Task: estimate the PBE0-D3(BJ)//ωB97X-D3(BJ) result for the gas-phase dissociative electron attachment e⁻ + tBuCOOH → (CH3)3CCO + OH⁻ (parent molecule: pivalic acid) (remark: not checked against measurements).
Answer: thermodynamic energy threshold E_thr at 0 K 2.98 eV

Q: What does r2SCAN + one-dimensional multiphonon theory with HSE06 coupling give for a Fe interstitial in β-Si3N4 (net magnetization 4 μB (q = +2), 3 μB (q = +1)) (remark: other routes probably dominate; such values missed their lab check badly, and real capture can be far faster)?
A: The direct nonradiative multiphonon hole capture cross section at T = 300 K, initial charge state +1 is 4e-24 cm².

Q: What does RPBE on rescaled r2SCAN geometries give for an isolated [100] wire in vacuum, 0.48 nm in diameter, of RhAl (Pm-3m) (modeled as a periodic Al2Rh2 cell of 4 atoms) (remark: not checked against measurements)?
A: The excess energy with respect to bulk at 0 K is 1.480 eV/atom and the excess energy per unit nominal surface area at 0 K is 2.08 J/m2.

Q: What does r2SCAN+rVV10 on rescaled rev-vdW-DF2 geometries give for the Al_W defect 3.1 Å beneath the Si-terminated surface of tetragonal WSi2(112) (remark: the same calculation in rev-vdW-DF2 missed its lab check on pure metals)?
A: The substitution energy of Al for W relative to bulk Al and bulk W is 2.22 eV and the energy of the impurity at this site relative to the same kind of site 5.1 Å deep (negative means more stable here) is -0.24 eV.

Q: What does HSE06 give for a Ru interstitial in baddeleyite-type HfO2 (remark: a lower state may be missing; this method missed its lab check)?
A: The highest stable charge q is 4 e and the lowest thermodynamically stable charge state is -2 e.

Q: What does PBEsol give for the anatase polymorph of TiO2 with 2 Ga and 1 W incorporated substitutionally at Ti sites for every 16 formula units (most stable ordering identified (P-4m2), optimized at zero stress, undistorted anatase axes labeled so that a ≤ b) (remark: the same calculation in r2SCAN+rVV10 missed its lab check)?
A: The frequency of the soft mode polarized along a is 245 1/cm, the b-axis soft-mode frequency is 245 1/cm, the soft phonon frequency for polarization along c is 324 1/cm, the fractional soft-mode contribution to ε_ion along a is 0.52, the soft-mode fraction of the ionic dielectric tensor component ε_ion,bb is 0.52 and the fraction of the c-axis ionic permittivity due to the soft mode is 0.60.

Task: estimate the optB88-vdW//rev-vdW-DF2 result for the reaction cyclo[CCHCHCHCHCH]* → cyclo[CCCHCHCHCH]* + H* on Ir(211) (remark: the same calculation in rev-vdW-DF2 missed its lab check).
Answer: E_a from the adsorbed reactant 1.03 eV

Task: estimate the RPBE result for the Au–vacancy pair in Rh (Fm-3m) (most stable configuration on the diffusion path) (remark: the same calculation in PBEsol missed its lab check).
Answer: relaxation volume ΔV_rel -1.0 Å^3

Task: estimate the scalar-relativistic LDA result for a free pair of neutral magnesium and xenon atoms (CM-frame energies, classical scattering off the repulsive wall of the lowest electronic state found) (remark: not checked against measurements).
Answer: σ_m at 100 eV 4.18 Å², σ_m at 300 eV 2.36 Å², σ_m at 1000 eV 1.18 Å² and σ_m at 3000 eV 0.552 Å²

Task: estimate the r2SCAN+rVV10 result for the band of the symmetric As-H stretch of AsH2 bonded to Ge (one mode per cell) at the reacting site after the step AsH3(g) → AsH2* + H* (at the two atoms of one dimer (bare Ge and bare Ge)) on otherwise H-passivated Si(001)-(2×1) surface (2.4 nm² surface cell) (remark: the product may have lower forms).
Answer: average interatomic distance in the bonds that stretch 1.523 Å and Cartesian IFC between the bonded atoms in the bond direction 16.7 eV/Å²

Task: estimate the HSE06 result for a missing In atom in bixbyite In2O3 (Ia-3) (charge +2, spin 3/2, on the In site with 6 O at a mean 2.19 Å, about C2 symmetry, nucleus: In with 6 O at 2.13 to 2.20 Å, 2.17 Å from the atom with the most spin, mean of 2 alike) (remark: a lower, rearranged state exists; the state is in doubt; the ground state is unsure).
Answer: ¹¹⁵In nuclear quadrupole coupling constant -120 MHz, quadrupole asymmetry parameter 0.45, spin density integrated over the atom's Voronoi cell -0.004 electrons, integrated s spin density inside the atomic PAW sphere -0.005 electrons, PAW-sphere p spin population of the atom -0.005 electrons and d-orbital spin population in the atom's PAW sphere 0.003 electrons

Q: What does r2SCAN+rVV10 give for MoCl5 adsorbed on a full inhibitor layer of HCOOH (bound by HCOOH → CHO2* + ½ H2; 7.4 per nm²) on bare tungsten(110) (surface cell area 1.48 nm²) (remark: not checked against measurements)?
A: The E_ads of the molecule (negative = bound) is -1.99 eV.

Q: What does PBEsol + Landauer transport give for H at the Σ3(111)[1-10] symmetric tilt CTB of fcc Cu (interstitial segregant, 1.51 atoms/nm² of boundary) (remark: the same calculation in r2SCAN missed its lab check on pure metals' clean boundaries; the solute hardly binds there; the solute's site lies off the boundary plane; may not be converged)?
A: The ΔRA relative to the clean boundary is 0.0245 fΩ m², the Sharvin-corrected specific resistance is 0.0511 fΩ m², the R̄ is 5.39 % and the Landauer conductance per unit area is 1.054 ×10¹⁵ S/m².

Q: What does ωB97M(2)//PBE0-D3(BJ) give for the gas-phase reaction GaMe2(OiPr) + NH3 → GaMe(NH2)(OiPr) + CH4 (remark: not checked against measurements)?
A: The enthalpy of reaction at 298 K is -51.9 kJ mol⁻¹.

Task: estimate the ωB97X-D3(BJ) result for gaseous IrCp(py)⁺ (doublet, rearranged, cation of: (cyclopentadienyl)(pyridine)iridium).
Answer: shortest Ir–C interatomic distance 2.176 Å and Ir–N interatomic distance 2.740 Å

Task: estimate the r2SCAN result for interstitial Cl in amorphous InGaZnO4 (at a site where it rests at charge -1 as a chloride ion, with Cl bonded to Ga at 2.59 Å, Zn at 2.60 Å, In at 2.65 Å, In at 2.86 Å, Fermi level at the conduction band minimum, against ½Cl2) (remark: a learned potential made the glass; not checked against measurements; one site in one model).
Answer: energy of formation for charge state -1 0.23 eV

Q: What does LAK + Boltzmann transport with a constant mean free path give for Lu3Ru (Pnma) (crystal structure from r2SCAN, cell edges c, a, b in order of increasing length) (remark: not checked against measurements)?
A: The three-axis-averaged transverse orbital Δρ/ρ(0) at Bℓ = 100 T nm (ℓ the mean free path) is 4.7 %, the three-axis-averaged transverse orbital Δρ/ρ(0) at Bℓ = 1000 T nm (ℓ the mean free path) is 110 %, the longitudinal Lorentz-force magnetoresistance Δρ/ρ_0 (three-axis mean, B × mean free path = 100 T nm) is 2.5 % and the longitudinal Lorentz-force magnetoresistance Δρ/ρ_0 (three-axis mean, B × mean free path = 1000 T nm) is 46 %.

Q: What does r2SCAN+rVV10 give for a C atom (in CHF2; bonded to H and 2 F, and to C of the surface) of reacted CF2 (turned into CHF2 (with H from the slab, on C)) on amorphous SiO2 with 4.1 Si-CH3 per nm² (coverage 0.69 per nm²) (remark: one small patch, and a learned potential made the glass; other products may be lower)?
A: The bond length d(C-H) is 1.09 Å, the shortest C-F bond distance is 1.37 Å, the longest C–F bond length is 1.38 Å, the C–C bond length to the surface is 1.50 Å and the height above the topmost non-hydrogen atom of the adsorbate-free surface is 0.0 Å.

Q: What does rev-vdW-DF2//r2SCAN+rVV10 give for the etch step (*C)3SiH + I(g) → (*C)3Si• + HI(g) (I• taking H) on 4H-SiC(0001) with a single hydrogen atom chemisorbed on each first-layer Si atom (cell area 0.98 nm²) (remark: r2SCAN+rVV10 missed its lab check on barriers; no saddle was found; on the hexagonally stacked one of this polytype's two terraces; semilocal DFT tends to lower or remove radicals' barriers)?
A: The E(TS) − E(adsorbed reactants) is 0.93 eV.

Q: What does optB88-vdW//rev-vdW-DF2 give for the surface reaction C2H5_ads → CH3_ads + CH2_ads at the Ni/Si-terminated (111) surface of NiSi (remark: not checked against measurements)?
A: The reaction energy at infinite separation of the adsorbed species is -0.31 eV.

Task: estimate the transition-state theory on r2SCAN+rVV10 result for the reaction Si-O + HCl → Si-Cl + H-O of one molecule with one Si-O bond in Si27C18O45H54 model of organosilicate glass (SiCOH) with a methyl-to-silicon ratio of 2:3 (at one Si–O–Si linkage of 140°, 1.63 Å breaking bond selected for a low-energy saddle point, target Si bonded to 3 O and 1 C, leaving O to 2 Si) (remark: not checked against measurements; the glass is a bond-switching model; rough, as the saddle's unstable mode wasn't resolved; no tunnelling or back reaction).
Answer: lg A at 25 °C (prefactor A in s⁻¹, incl. ZPVE contribution) 10.4, log10 rate coefficient (s⁻¹, molecule already at the bond, 400 °C) 2.0, log10 of the reaction rate per bond in s⁻¹ at 400 °C, in equilibrium with the gas at 1 bar -2.0, lg A at 400 °C (prefactor A in s⁻¹, incl. ZPVE contribution) 11.0, log10 rate coefficient (s⁻¹, molecule already at the bond, 900 °C) 6.0 and log10 of the reaction rate per bond in s⁻¹ at 900 °C, in equilibrium with the gas at 1 bar 1.1

Q: What does r2SCAN give for an O atom (bonded to 2 In and 1 Zn; 2.47 Å from the defect) at an O vacancy holding two H (charge +2; as one H on metal and a hydroxyl; the missing O was bonded to 3 In; nearest metals In at 2.0 Å, In at 2.3 Å, In at 2.6 Å, In at 2.9 Å and In at 3.3 Å) in amorphous In-Ga-Zn oxide (In:Ga:Zn = 5:1:6) (remark: not checked against measurements; a learned potential made the glass; without the cell's charged background, about 0.2 eV higher per unit of positive charge; with the core hole its sign may differ)?
A: The O 1s binding energy shift in the initial-state approximation, relative to the O mean in the pristine film is -0.23 eV and the initial-state O 1s core-level shift (CLS) from the same atom's binding energy in the pristine structure is 0.24 eV.

Task: estimate the LAK on r2SCAN geometries result for a Zn atom (neighbours O at 1.91, 1.97, 2.03, 2.09 and 2.47 Å; nearest metal In at 2.91 Å; 4.85 Å from the defect) at an O vacancy (charge +1; the missing O was bonded to 2 In and 1 Ga; nearest metals In at 1.7 Å, Ga at 1.8 Å, In at 2.5 Å, Ga at 2.9 Å and Zn at 3.0 Å) in amorphous oxide with a metal composition of In:Ga:Zn = 2:3:1 (remark: not checked against measurements; a learned potential made the glass; the isotropic part lacks core polarization; this form is never the stable one in HSE06).
Answer: ⁶⁷Zn isotropic hf coupling 14.9 MHz, principal value of A(⁶⁷Zn) with the smallest magnitude 13.8 MHz, ⁶⁷Zn hyperfine coupling A_yy (intermediate-magnitude principal value) 14.1 MHz and ⁶⁷Zn HFC tensor principal value of greatest magnitude 16.7 MHz

Q: What does transition-state theory on HSE06-D3(BJ) on r2SCAN+rVV10 geometries give for an isolated Br atom on suspended pristine monolayer h-BN (remark: not checked against measurements; bonds of the sheet break open; the atom probably desorbs more easily than it passes; rough, by a factor of ten or more; no tunnelling)?
A: The log10 k (k in s⁻¹) for crossing the sheet's penetration barrier at 25 °C, starting from the landing site is -173.2 and the log10 k (k in s⁻¹) for crossing the sheet's penetration barrier at 400 °C, starting from the landing site is -70.5.

Q: What does r2SCAN give for a freestanding 1.84-nm-thick (111)-oriented thin film of CoSi2 (Fm-3m) (18-atomic-layer slab, Si-terminated on both sides, unrelaxed spacing of 0.77 Å to the subsurface Co layer, ordered F adlayer of 8.2 atoms/nm² on the top surface) (remark: not checked against measurements; partly reconstructed from the ideal cut)?
A: The fluorine adsorption energy ΔE_ads per adatom (referenced to ½ F2, negative if favorable, without zero-point correction) is -4.22 eV.

Q: What does r2SCAN + Boltzmann transport with a constant relaxation time give for La7Pt3 (P63mc) (geometry optimized at the r²SCAN level) (remark: this method missed its lab check on Hall coefficients for a constant mean free path; the mean Hall coefficient's sign depends on the scattering that is assumed)?
A: The normal Hall coefficient at 295 K (low field along a, negative for n-type conduction) is 8.70 ×10⁻¹⁰ m³/C, the R_H (ordinary, B → 0, B ∥ c, T = 295 K, negative if electron-like) is -8.47 ×10⁻¹⁰ m³/C and the ordinary ⟨R_H⟩ (295 K, B → 0, orientation average) is 2.98 ×10⁻¹⁰ m³/C.

Task: estimate the optB88-vdW//rev-vdW-DF2 result for the reaction (CH3)3CNH2* + O* → CH3C(CH2)(CH3)NH2* + OH* on Mo(110) (remark: not checked against measurements).
Answer: reaction energy at infinite separation of the adsorbed species 0.64 eV

Q: What does B2GP-PLYP-D3(BJ)//ωB97X-D3(BJ) give for dissociative ionization of gaseous SnCl(NH2)2 to SnCl(NH2)⁺ + NH2 + 2e⁻ by electron impact (remark: not checked against measurements)?
A: The thermodynamic energy threshold E_thr at 0 K is 10.11 eV.

Task: estimate the detailed balance with unit sticking on RPBE//rev-vdW-DF2 result for surface-bound MoF3 on (10-11)-oriented hexagonal MoSi2 with silicon termination (remark: the same calculation in rev-vdW-DF2 missed its lab check on binding energies; the surface itself rearranges; a bond is so stretched that an adsorbate may be little more than its pieces; some starts fell apart, so it may be short-lived).
Answer: log10 of the thermal desorption rate constant k_des in s⁻¹ at 200 °C -9.0, log10 of the thermal desorption rate constant k_des in s⁻¹ at 300 °C -4.4 and log10 of the thermal desorption rate constant k_des in s⁻¹ at 400 °C -1.2

Q: What does PBEsol + Boltzmann transport give for D022 Al3Ti(112) under a thin melt-quenched SiO2 layer (layer of 38 atoms per nm², mean of 2 samples, 110 Å² surface cell) (remark: the same calculation in r2SCAN missed its lab check on pure metals; a learned potential made the layer)?
A: The non-specularity 1 − p of electron scattering (0 if specular) is 0.925, the ⟨Δρ·d⟩ per surface, average over current directions, thick film is 23.34 μΩ cm nm, the thickness-normalised excess resistivity Δρ·d for one surface of a thick film, current in the [11-1] direction is 27.83 μΩ cm nm and the thickness-normalised excess resistivity Δρ·d for one surface of a thick film, current in the [1-10] direction is 18.85 μΩ cm nm.

Q: What does LAK on r2SCAN geometries give for an O atom (bonded to 3 In and 1 Ga; 3.89 Å from the defect) at interstitial H (charge +1; as a hydroxyl; nearest metals In at 2.6 Å, Ga at 2.6 Å, In at 2.6 Å, Ga at 2.6 Å and In at 2.9 Å) in amorphous oxide with a metal composition of In:Ga:Zn = 2:1:1 (remark: such values missed their lab check; a learned potential made the glass; includes a lasting rearrangement of the glass; the sign means little, as η is near 1)?
A: The ¹⁷O quadrupole coupling C_Q (eQV_zz/h) is 1.18 MHz.

Q: What does ωB97M-V/SMD//B3LYP-D4 with 12 explicit outer waters give for aqueous [Co(CHO2)(H2O)5]⁺ (octahedral, quartet, ligand bound by 1 carboxyl O; ligand, in any protonation state: formate)?
A: The intrinsic atomic orbital charge summed over the explicit outer waters is 0.32 e.